## AgGa0.233In0.767O2 in R-3m, random alloy
r2SCAN meta-GGA results
⟨dNN(Ga–O)⟩: 2.02 Å
⟨dNN(In–O)⟩: 2.17 Å

## triclinic Cl8Fe7O18Sb10 in P-1
r²SCAN+U+rVV10 results
calculated band gap of the monolayer: 2.02 eV
calculated monolayer band gap with spin-orbit coupling: 2.00 eV

## triclinic P2PtSi3 in P1, P vacancy, crystallographic site 1a located at 0.94, 0.56, 0.6
r²SCAN with HSE06 band edges results
full width at half maximum of the emission band at 300 K for hole capture at charge -1: 0.25 eV

## tetragonal S3Sr in P-421m, neutral S vacancy, 2c site (0, 0.5, 0.19), under S-rich conditions
r2SCAN meta-GGA results
defect formation enthalpy ΔHf: 0.73 eV